Computed values

Within HSE06 hybrid DFT, Pb₂CdSnSe₂S₂ in P2/m (periodic 2/2 multilayer) is found to have a calculated band gap of 0.0 eV.
LaScZr₂P₄ in P2/m (periodic 1/1 multilayer) was studied in DFT-LDA (remark: doubtful: it includes the strain energy of another functional's geometry), where its E_f equals -1.5 eV atom⁻¹.
Y3ZnN in Pm-3m was studied in HISS, where its calculated band gap equals 0.0 eV.
Within MACE-MPA-0 (machine-learned potential), ordered Hg₀.₅Cd₀.₅S₀.₅Te₀.₂₅Se₀.₂₅ in R3m (periodic 1/1 multilayer) is found to have a shear modulus (VRH average) of 12.91 GPa, a VRH-averaged elastic modulus E of 34.99 GPa, an elastic stiffness c11 of 62.03 GPa, an elastic stiffness c12 of 30.47 GPa, an elastic stiffness c13 of 27.40 GPa and an elastic stiffness c33 of 66.61 GPa.
Within PET-MAD-S 1.6 (machine-learned potential), NbRu₂Zn in P4/mmm is found to have an atomic volume of 15 Å³ per atom.
Within DFT (PBEsol), Fe₃Ni₃C₂ in P312 (periodic 2/2 multilayer) is found to have a magnetic moment of 0.7 μB per atom.
Within r2SCAN meta-GGA, NbCo₄Cu in F4̄3m is found to have a reflectivity at 589 nm of 59.60 %, an optical constant n at 589 nm of 3.334 and an optical constant n at 193 nm of 0.870.
Rh₂CoPt₃ in Cmmm was studied in SevenNet-l3i5 (machine-learned potential), where its E_f equals 0.0 eV atom⁻¹.